According to HSE06, an O vacancy near the interface of Al2O3 on 4H-SiC(0001) (0.8 Å into the amorphous Al2O3 from interface 1, the Si face, (0001), of 4H-SiC against Al2O3, at a site bonded to 1 Al + 1 Si) (remark: one site in one model; includes a wider rearrangement of the stack; a lower structure may be missing; this method missed its lab check) has an effective correlation energy U (charge +1) of -0.17 eV.
At the r2SCAN level, ruthenium at the coincidence-lattice interface of copper (111) with the titanium-terminated (111) face of TiN (interfacial solute density of one atom per 0.66 nm², 4:3 surface cells in coincidence at 30°, TiN side strained by -2.4% and -2.4%) (remark: this method missed its lab check; an idealized interface, with no sites tried inside the TiN; the conductor would break within itself first) shows a Rice-Wang change in the work of separation per solute atom (negative if embrittling) (solute on the Cu fracture surface) of 1.15 eV and a change in the work of separation per area (solute on the Cu fracture surface) of 0.28 J/m².
At the ωB97M-V//ωB97X-D3(BJ) (ωB97X-V for some structures) level, the reactant complex (RC) for the ligand-exchange reaction MoF<sub>5</sub> + Al(CH<sub>3</sub>)<sub>2</sub>Cl → MoClF<sub>4</sub> + Al(CH<sub>3</sub>)<sub>2</sub>F in the gas phase (calculated as a doublet) (remark: not checked against measurements) shows an enthalpy at 298 K relative to the separated reactants of -121.8 kJ/mol.
According to PBEsol on r²SCAN geometries, silver interstitial in amorphous Cu<sub>50</sub>Zr<sub>50</sub> (largest-void insertion with ionic relaxation, mean of the per-site values) (remark: the same calculation in r2SCAN missed its lab check; a learned potential made the glass; other atoms move most in some hops; single hops understate the barrier to diffusion) has a barrier of the easiest single hop of 0.96 eV.
At the LAK with a full core hole on r²SCAN geometries level, an O atom (neighbours Zn at 1.94 Å (which has 4 O), Zn at 1.95 Å (5 O), Zn at 1.97 Å (4 O), In at 2.08 Å (6 O)) in amorphous InGaZnO_x (In/Ga/Zn molar ratio 1/3/6) (defect-free, melt-quenched sample 2, broadened by 1 eV, energy scale aligned to the experimental peak of ZnO) (remark: not checked against measurements; a learned potential made the glass) shows a peak cross-section of the O K-edge absorption (1st of 2 peaks) of 1.01 Mb and a peak cross-section of the O K-edge absorption (2nd of 2 peaks) of 0.97 Mb.
According to transition-state theory on optB88-vdW//r²SCAN+rVV10, the reaction SiMe(NMe2)3 → SiMe(NMe2)2* + NMe2* (SiMe(NMe2)3 = tris(dimethylamino)(methyl)silane) on a-HfO<sub>2</sub> with an OH site density of 6.7 sites/nm² (cell footprint 1.19 nm², gas pressure set to 10 Pa) (remark: r2SCAN+rVV10 missed its lab check on sticking probabilities; one patch of a glass that a learned potential made; other bonds change too; the product can fall back, so it assumes a further step that takes 1 s; with estimated vibrations) has a log10 of the net rate per site in s⁻¹, ignoring competing reactions (150 °C) of -8.5, a log10 of the net rate per site in s⁻¹, ignoring competing reactions (250 °C) of -8.7, a log10 of the net rate per site in s⁻¹, ignoring competing reactions (350 °C) of -10.0 and a log10 of the net rate per site in s⁻¹, ignoring competing reactions (450 °C) of -11.0.
At the transition-state theory on optB88-vdW//r²SCAN+rVV10 level, the reaction Ta(NtBu)(NMe2)3 → TaC10H27N4* (in which the surface's N-Si bond parts; Ta(NtBu)(NMe2)3 = (tert-butylimido)tris(dimethylamido)tantalum) on NH<sub>2</sub>/NH-terminated amorphous Si<sub>3</sub>N<sub>4</sub> (4.3 NH<sub>2</sub>/nm², 4.3 NH/nm²) (cell footprint 1.16 nm², gas pressure set to 10 Pa) (remark: r2SCAN+rVV10 missed its lab check on sticking probabilities; crowded by its periodic images; its edge-sharing tetrahedra may be unusually reactive; one patch of a glass that a learned potential made; the slab has a lower form; with estimated vibrations) shows a log10 of the rate constant of the reaction from the adsorbed state in s⁻¹ (250 °C) of -0.7.
According to CCSD(T)//ωB97X-D3(BJ), the gas-phase dissociative ionization e⁻ + Co(OMe) → Co⁺ + OCH3 + 2 e⁻ (remark: not checked against measurements; a ground state's spin is unsure) has a thermochemical threshold energy at 0 K of 10.62 eV.
At the LDA level, the P21/c monoclinic phase of HfO<sub>2</sub> with Dy dopants at 18.8% of cation sites and charge-neutralizing O vacancies at 4.69% of sites (no applied stress, one SQS realization with cell contents Hf<sub>26</sub>Dy<sub>6</sub>O<sub>61</sub>) (remark: not checked against measurements) shows a shortest edge of the pseudocubic cell of 5.128 Å, a middle edge of the pseudocubic cell of 5.160 Å and a longest edge of the pseudocubic cell of 5.261 Å.
At the LAK on r²SCAN geometries level, an In atom (bonded to 5 O and 1 H; to 6 O without the defect; 2.01 Å from the defect) at an O vacancy holding two H (charge +2; as one H on metal and a hydroxyl; the missing O was bonded to 2 In and 2 Zn; nearest metals In at 2.2 Å, In at 2.6 Å, Zn at 2.7 Å, Zn at 3.0 Å and In at 3.8 Å) in amorphous InGaZnO_x (In/Ga/Zn molar ratio 2/1/2) (remark: such values missed their lab check, which had only other elements; a learned potential made the glass; the structure isn't a minimum in HSE06) shows a quadrupole coupling C_Q of ¹¹⁵In of 197 MHz.
At the LAK + Boltzmann transport with a constant mean free path level, LaPt<sub>4</sub>In (F-43m, #216) (r2SCAN-optimized geometry) (remark: not checked against measurements) shows a transverse orbital magnetoresistance Δρ/ρ (averaged over three axes, with field times mean free path at 100 T nm) of 1.2 %, a transverse orbital magnetoresistance Δρ/ρ (averaged over three axes, with field times mean free path at 1000 T nm) of 50 %, a longitudinal orbital magnetoresistance Δρ/ρ (averaged over three axes, with field times mean free path at 100 T nm) of 0.71 % and a longitudinal orbital magnetoresistance Δρ/ρ (averaged over three axes, with field times mean free path at 1000 T nm) of 31 %.
According to LAK on r²SCAN geometries, an O atom (neighbours Ga at 1.89 Å (which has 4 O), Ga at 1.91 Å (5 O), Zn at 2.02 Å (4 O); 2.48 Å from the defect) at interstitial H (charge -1; as H on metal; nearest metals Zn at 1.6 Å, Ga at 1.7 Å, Zn at 3.0 Å, Zn at 3.2 Å and Ga at 3.3 Å) in non-crystalline InGaZnO<sub>4</sub> (remark: such values missed their lab check; a learned potential made the glass; usually not the lowest form at this charge) has a quadrupole coupling C_Q of ¹⁷O of 5.31 MHz and a field-gradient asymmetry η of 0.11.
At the r2SCAN level, the substitutional-interstitial Ta-H pair (Ta on the Cu site) in copper (Fm-3m, #225) (supercell, N<sub>sites</sub> = 108) shows a Ta-H distance (in the most stable configuration found) of 1.98 Å.
At the PBEsol ΔSCF on r²SCAN geometries level, a substitutional C dopant neighboring a substitutional Sn dopant in c-silicon (charge 0, atom: Si with 1 C at 1.98 Å and 3 Si at 2.38 to 2.41 Å, 2.0 Å from the defect) (remark: such values missed their lab check; one k-point can split like atoms by about 0.3 eV; the frozen core may make Si's shifts 10 to 20% too large) shows a core-level Si 2p binding-energy shift (relative to the perfect crystal) of 0.55 eV.
According to r2SCAN, Y on Zr's site in HfZrO4 (P21) (an ordered alloy) has a distance from the Y atom to its nearest neighbour, O (charge +1) of 2.15 Å, a displacement of the Y atom from the lattice site (charge +1) of 0.12 Å, a distance from the Y atom to its nearest neighbour, O (charge 0) of 2.16 Å and a displacement of the Y atom from the lattice site (charge 0) of 0.04 Å.
According to PBE0-D3(BJ)//ωB97X-D3(BJ), the removal of one bromine atom from an isolated SF<sub>5</sub>Br molecule to leave SF<sub>5</sub> (remark: not checked against measurements) has a bond dissociation energy at 0 K of 1.80 eV.
According to ωB97M-V/SMD//B3LYP-D4, the second intermediate in the aqueous cleavage of the Si-O bond of Si(CH3)(OH)2-OH (a cluster model of a low-k organosilicate) by H3PO4 (3 further explicit waters, etchant at 1 mol/L, associative path; at this point: adduct) has a Si-O Wiberg bond order (bond to the leaving group) of 0.33, an intrinsic atomic orbital charge on the central Si of 1.78 e and an intrinsic atomic orbital charge on the leaving O of -0.71 e.
According to HSE06 on r²SCAN geometries, an O vacancy (charge +1; the missing O was bonded to 3 In; nearest metals In at 1.9 Å, In at 2.0 Å, In at 2.9 Å, In at 3.6 Å and In at 3.7 Å) in amorphous In2O3 (remark: not checked against measurements; a learned potential made the glass; it may ionize in a larger cell; this form is never the stable one in HSE06) has a standard deviation of the whole ESR pattern from In, Ga and H hyperfine splittings of 292.8 mT, a standard deviation of the whole ESR pattern from In, Ga and H hyperfine splittings (without the nucleus that adds most) of 151.8 mT and a participation ratio of the spin (as a share of a cell of about 180 atoms) of 0.053.
According to CCSD(T)//ωB97X-D3(BJ), gaseous HNEtMe (name: ethylmethylamine) has a vertical ionization energy of 8.88 eV and an adiabatic ionization energy of 8.16 eV.
According to HSE06 on r²SCAN+rVV10 geometries, wurtzite AlN with B on 8.33% of the cation sites and Lu on 8.33% of the cation sites (stress-free, one quasi-random Al40B4Lu4N48 cell) (remark: this method missed its lab check) has a theoretical band gap (counting any defect levels) of 4.90 eV.
According to PBEsol + non-self-consistent spin-orbit coupling on rescaled r²SCAN geometries, an isolated 0.51 nm thick (10-10) slab of tantalum nitride (P-6m2, #187) (thickness: 4 atomic layers, surfaces: nonequivalent, top termination: Ta, temperature: 300 K, current direction: [1-210]) (remark: not checked against measurements; a lower magnetic state may have been missed) has a ballistic conductance per width of 5.34 G₀/nm, a ballistic conductance per cross-sectional area of 0.816 ×10¹⁵ S/m², a ratio to the bulk's ballistic conductance per area of 43.0 and a ratio to the bulk's conductivity (at the same constant relaxation time) of 50.4.
According to PBE0-D3(BJ), the gas-phase reaction LaF3 + H2O → LaF2(OH) + HF (remark: not checked against measurements) has a reaction enthalpy at 298 K of 61.4 kJ/mol and a reaction entropy at 298 K and 1 bar of 6 J/(mol K).
At the ωB97M-V//ωB97X-D3(BJ) level, dissociative electron ionisation of isolated HN<sub>3</sub> (products: N<sub>2</sub>, NH⁺, 2 e⁻) (parent molecule: hydrazoic acid) (remark: a ground state's spin is unsure) shows a thermochemical threshold energy at 0 K of 14.06 eV.
According to transition-state theory on r²SCAN+rVV10, the reaction MoOCl4 → MoOCl3* + Cl* (dissociative adsorption) on bare Co(0001) (0.84 nm² cell) (remark: this method missed its lab check on barriers; a lower path may exist) has a log10 of the rate constant of crossing the barrier in s⁻¹ (from the adsorbed state, 100 °C) of 10.8, a log10 of the rate constant of crossing the barrier in s⁻¹ (from the adsorbed state, 200 °C) of 11.1, a log10 of the rate constant of crossing the barrier in s⁻¹ (from the adsorbed state, 300 °C) of 11.3 and a log10 of the rate constant of crossing the barrier in s⁻¹ (from the adsorbed state, 400 °C) of 11.5.